Simulation summary

Compound	Space group	System	Theory	Remark	Result
amorphous mixed oxide of indium, gallium and zinc in the atomic proportions 1:3:2	-	In atom (neighbours O at 2.04, 2.07, 2.11, 2.15 and 2.34 Å; nearest metal Ga at 3.25 Å; 5.06 Å from the defect) at an O vacancy (charge +1; the missing O was bonded to 1 In and 2 Zn; nearest metals In at 2.0 Å, Zn at 2.0 Å, Zn at 2.5 Å, In at 3.4 Å and In at 3.4 Å)	DFT-r2SCAN	not checked against measurements; a learned potential made the glass; this method's Ga and In couplings were 30 to 70% too small in two measured radicals; the isotropic part lacks core polarization; this form is never the stable one in HSE06	isotropic ¹¹⁵In hyperfine coupling 50.3 MHz; principal ¹¹⁵In hyperfine value (smallest in size) 49.7 MHz; principal ¹¹⁵In hyperfine value (middle in size) 50.1 MHz; principal ¹¹⁵In hyperfine value (largest in size) 51.2 MHz
amorphous Al2O3 with 7.2 OH per nm²	-	reaction HBpin → B(pin)* + H* (HBpin = pinacolborane), 1.11 nm² cell, gas at 10 Pa	transition-state theory on optB88-vdW//r2SCAN+rVV10	r2SCAN+rVV10 missed its lab check on sticking probabilities; includes a surface proton's move; one patch of a glass that a learned potential made; the slab has a lower form; with estimated vibrations	log10 of the rate constant of the reaction from the adsorbed state in s⁻¹ (250 °C) 6.1
α-cristobalite SiO2(101) with 4.9 single silanols per nm²	-	reaction O-Si(OEt)3* + H2O → O-Si(OH)(OEt)2* + EtOH (co-reactant's ligand exchange; following O-H* + Si(OEt)4 → O-Si(OEt)3* + EtOH; the grafted Si is bonded to one O of the surface), 1.63 nm² cell	r2SCAN+rVV10	the saddle covers only part of the step	Bader charge of the reacting Si atom at the transition state 3.34 e
TiN(111), with a full layer of O in the places of the next N, and H on one O in three	-	reaction O-H* + CoCp2 → O-Co(C5H5)* + CpH (CoCp2 = bis(cyclopentadienyl)cobalt), 0.93 nm² cell, gas at 10 Pa	transition-state theory on r2SCAN+rVV10	this method missed its lab check on sticking probabilities; from a constrained structure, not a true saddle; with estimated vibrations	Arrhenius activation energy of the reaction from the adsorbed state (250 °C) 0.73 eV; log10 of the prefactor of the reaction from the adsorbed state in s⁻¹ (250 °C) 13.5; log10 of the rate constant of the reaction from the adsorbed state in s⁻¹ (250 °C) 6.4; log10 of the reaction probability per collision (250 °C) -3.5
the gas-phase reaction TaF5(PMe3) → TaF5 + PMe3	-	-	ωB97M(2)//PBE0-D3(BJ)	not checked against measurements	bond dissociation enthalpy at 298 K 124.2 kJ/mol
bond cleavage in isolated AlH2(AsH3)⁻ giving AlH2⁻ + AsH3	-	-	ωB97M-V//ωB97X-D3(BJ)	not checked against measurements	dissociation energy at 0 K 0.27 eV
orthorhombic MgPd2	#62	r2SCAN cell and atomic positions, with c > a > b	r2SCAN+SOC	-	product ρλ of resistivity and mean free path (constant mean free path, along a) 14.6 ×10⁻¹⁶ Ω m²; product ρλ of resistivity and mean free path (constant mean free path, along b) 30.2 ×10⁻¹⁶ Ω m²; product ρλ of resistivity and mean free path (constant mean free path, along c) 16.3 ×10⁻¹⁶ Ω m²; product ρλ of resistivity and mean free path (constant mean free path, from the conductivity's mean over directions) 18.4 ×10⁻¹⁶ Ω m²
amorphous mixed oxide of indium, gallium and zinc in the atomic proportions 5:1:6	-	O atom (bonded to 4 In; 3.71 Å from the defect) at an O vacancy holding one H (charge -1; as H on metal; the missing O was bonded to 1 In, 1 Ga and 1 Zn; nearest metals In at 1.7 Å, In at 2.0 Å, In at 2.3 Å, Zn at 2.3 Å and Zn at 3.7 Å)	DFT-r2SCAN	not checked against measurements; a learned potential made the glass; the structure isn't a minimum in HSE06; metals trap two of the electrons, and in HSE06 such forms are almost never as stable as charge +1; without the cell's charged background, about 0.2 eV higher per unit of positive charge; with the core hole its sign may differ	initial-state O 1s binding-energy shift (relative to its element's mean in the defect-free film) 0.47 eV; initial-state O 1s binding-energy shift (relative to the same atom without the defect) -0.17 eV
diamond cubic silicon	#227	C at a substitutional site next to the vacancy, ground-state configuration along the migration path	DFT-PBEsol	a rival form or path lies close; the same calculation in r2SCAN missed its lab check	lowest principal value of the elastic dipole (positive if it expands the crystal) (charge 0) -32.4 eV; middle principal value of the elastic dipole (positive if it expands the crystal) (charge 0) -19.4 eV; highest principal value of the elastic dipole (positive if it expands the crystal) (charge 0) -7.7 eV
Ti3SiC2	P63/mmc	r2SCAN structure	LAK + Boltzmann transport with a constant mean free path	the same calculation in r2SCAN missed its lab check	apparent carrier density from the size of the mean Hall coefficient at 295 K 4.21 ×10²² cm⁻³; Hall mobility at 295 K per nm of mean free path 0.999 cm²/(V s)
gas-phase reaction e + SF3Cl → SF2Cl + F⁺ + 2e	-	-	CCSD(T)//ωB97X-D3(BJ)	not checked against measurements	thermochemical threshold energy at 0 K 21.09 eV
gas-phase reaction WOCl4(OMe2) → WOCl4 + Me2O	-	-	CCSD(T)//PBE0-D3(BJ)	-	bond dissociation enthalpy at 298 K 73.0 kJ/mol
pseudomorphic Ir on Au(111)	-	-	rev-vdW-DF2	the same calculation in r2SCAN+rVV10 missed its lab check on wetting	energy per atom to add monolayer 1 from the unstrained bulk metal (negative if it wets) 1.53 eV; energy per atom to add monolayer 2 from the unstrained bulk metal 0.08 eV; energy per atom to add monolayer 3 from the unstrained bulk metal 0.18 eV; change in surface energy from the first monolayer, against the bulk metal 3.31 J/m²; binding energy per atom of the first monolayer against free atoms (positive if bound) 6.18 eV; energy per atom to bury the first monolayer under the substrate's top layer -0.48 eV
an extra Ir atom in amorphous HfO2	-	charge +1, Fermi level at mid-gap, mean over cells' lowest sites	PBEsol on r2SCAN geometries	not checked against measurements; a learned potential made the glass; the glass settled further in some cells	solution energy (against bulk Ir) 2.65 eV; solution energy (against a free Ir atom) -5.73 eV
decomposition of surface-bound Si3H8 to surface-bound SiH3SiH2 and SiH3 on silicon-terminated CoSi2(111)	-	-	rev-vdW-DF2	not checked against measurements; an adsorbed state has a lower form, perhaps behind a barrier; a bond is so stretched that an adsorbate may be little more than its pieces	reaction energy (each species adsorbed separately) -1.83 eV
polar orthorhombic (Pca21) HfO2 with Ce on 6.25% of the cation sites	-	(111) film at -1% biaxial strain, one quasi-random Hf30Ce2O64 cell, uniform polarization reversal through the tetragonal structure	DFT (LDA)	not checked against measurements	switching barrier 65.8 meV per formula unit; energy of the reversed state relative to the start, with the dopants left in place 6.0 meV per formula unit; spontaneous polarization (half the charge switched along c) 55.9 μC/cm²
the reaction HCHO* → HCO* + H* on Pt(111)	-	-	harmonic transition-state theory on RPBE//rev-vdW-DF2	-	log10 of the backward rate constant in s⁻¹ (300 °C, per site at unit coverages) 1.3; log10 of the reaction probability per collision from the gas (300 °C) -6.6
β-Si3N4(0001) covered with OH (6.0 nm⁻²) and NH (6.0 nm⁻²)	-	recoil ejection of N from the surface, N bonded to 3 Si atoms of the slab and 1.18 Å lower than the highest atom, initial velocity along the outward normal, 1.50 nm² supercell, T = 0 K	DFT-r2SCAN	-	mean length of its N-Si bonds to the surface (before the kick) 1.72 Å; Bader charge of the kicked N (before the kick) -2.30 e; mean Bader charge of the Si bonded to it (before the kick) 3.11 e
second intermediate in the aqueous cleavage of the Si-Ge bond of Si(OSiH3)(GeH3)2-GeH3 (a cluster model of SiGe under its native oxide) by F⁻	-	3 further explicit waters, etchant at 1 mol/L, associative path; at this point: with the bond broken and a new group on the center	B3LYP-D4/C-PCM	-	Si-Ge distance (bond to the leaving group) 4.153 Å; Si-F distance (new bond) 1.645 Å; angle between the new bond and the bond to the leaving group 172 degrees
monoclinic zirconium dioxide	#14	Ca atom occupying a Zr lattice site next to a H interstitial defect, charge -1, C1 symmetry, local vibrational mode: the highest of 2, mainly a stretch of O-H	DFT-r2SCAN	rough, as the stretch pulls hard on its neighbours	isotope shift of the harmonic wavenumber (D in place of the defect's H) -871.1 cm-1; harmonic H/D wavenumber ratio (D in place of the defect's H) 1.372; isotope shift of the harmonic wavenumber (¹⁸O in place of ¹⁶O at an O 0.99 Å from the defect's H) -11.0 cm-1
SiO* dissociation to O* and Si* on Si-terminated PtSi(011) (indexed with b < a < c)	-	-	harmonic transition-state theory on optB88-vdW//rev-vdW-DF2	the same calculation in rev-vdW-DF2 missed its lab check on barriers	log10 of the forward rate constant in s⁻¹ (200 °C) 1.1; log10 of the forward rate constant in s⁻¹ (300 °C) 3.2; log10 of the forward rate constant in s⁻¹ (400 °C) 4.7; log10 of the reaction probability per collision from the gas (300 °C) 0.0
the reaction EtCpH* → (EtCp)* + H* on Ru(10-15)	-	EtCpH: 1-ethylcyclopentadiene	rev-vdW-DF2	this method missed its lab check	activation barrier from the adsorbed reactant 0.53 eV; energy of the transition state relative to the gas-phase reactant -2.51 eV
nitrogen vacancy point defect sitting on the 180° wall between polar domains, wall plane (10-10), in AlN with the wurtzite (B4) structure	-	zigzag inversion domain boundary IDB*, +4% biaxial strain in the basal plane, charge state +1, one defect per 94 Å² of wall area, wall kept planar as it moves	LDA on r2SCAN+rVV10 geometries	not checked against measurements; uncorrected for its images' field, which can attract the wall	barrier for the wall to step through the defect (easier direction) 1.573 eV; barrier for the wall to step through the defect (harder direction) 1.723 eV; highest overall climb for the wall to pass the defect (easier direction) 1.961 eV; highest overall climb for the wall to pass the defect (harder direction) 1.974 eV
tetragonal (P42/nmc) ZrO2 with Gd on 6.25% of the cation sites and compensating vacancies on 1.56% of the O sites	-	clamped to the polar phase's (111) plane at 0% biaxial strain, in its own lowest orientation, one quasi-random Zr30Gd2O63 cell	r2SCAN+rVV10	-	mean Born effective charge of Gd 4.06 e; mean Born effective charge of Zr 5.42 e; mean Born effective charge of O -2.71 e